When the neutral iron vacancy in ZrFe in Pm-3m (32-atom host supercell) is calculated with PBEsol+DMFT, the largest paramagnetic-state d-shell local moment at long times is 0.370 μ_B and the largest instantaneous d-shell magnetic moment is 1.723 μ_B.

When the (100) face of Co2Pd2Ni5 in C2/m (thickness t = 10.2 Å) is calculated with PBEsol, the surface energy σ is 2.94 J/m2.

When the (001) surface of ScBN2 in C2/m (9.8 Å film) is calculated with PBEsol, the vacuum work function is 4.74 eV.

We ran HSE03 on the (001) face of BaCdO2 in Pnma (thickness t = 6.0 Å) and found that its theoretical lowest direct band-gap energy E_dir is 2.813 eV.

We ran r2SCAN+D4 on the (11-20) face of Cd3Zn2SSe4 in R3m (thickness t = 8.3 Å) and found that its electron affinity is 4.03 eV.

When the (100) surface of Pt7Ag5 in P2/m (5.9 Å film) is calculated with r2SCAN, the DOS within ~0.2 eV of EF is 0.936 states/eV per atom.

When the (100) face of WRh in Pmma (thickness t = 11.0 Å) is calculated with r2SCAN, the vacuum work function is 4.86 eV.

We ran PET-OMat-S (machine-learned potential) on neutral hydrogen at an interstitial site in Ag4Al3 in R3 (28-site supercell, μ_Ag at the Ag-rich limit) and found that its ΔEf is 0.68 eV.

We ran r2SCAN on the (010) face of ordered Cd0.5Zn0.5Te in Pmc21 (thickness t = 7.7 Å) and found that its theoretical Eg is 2.06 eV.

When the (11-20) face of RuTlF6 in R-3m (thickness t = 11.5 Å) is calculated with LDA, the maximum atom-resolved spin moment is 1.924 μ_B.

When barium on the strontium site in ordered Sr0.5Ca0.5N2 in C2 (1-in-4 replacement) is calculated with optB88-vdW (remark: doubtful: it includes the strain energy of another functional's geometry), the substitution energy is 0.28 eV.

We ran r2SCAN on the (100) face of CaAgAsO4 in I-4 (thickness t = 11.1 Å) and found that its ionisation energy is 5.95 eV.

When the (110) face of Co3Cu2Al8 in Cmmm (thickness t = 6.5 Å) is calculated with HSE06 (remark: doubtful: it includes the strain energy of another functional's geometry), the surface energy σ is 1.51 J/m2.

We ran PBEsol on the (100) face of KMnSb in P4/nmm (thickness t = 4.5 Å) (remark: not the ground state) and found that its surface energy σ is 0.42 J/m2.

When CaNbO3 in Pnma is calculated with MS-PBEl (remark: doubtful: it includes the strain energy of another functional's geometry), the heat of formation is -2.75 eV/atom.

We ran r2SCAN on strontium on the lanthanum site in La2ScPd4Sb3 in C222 (1-in-6 replacement) and found that its a-axis length is 6.334 Å, its b-axis length is 6.336 Å, its length of lattice vector c is 11.34 Å, its avg. dopant–NN distance (17 neighbors) is 3.573 Å and its atomic volume change ΔΩ/Ω0 is 0.233 %.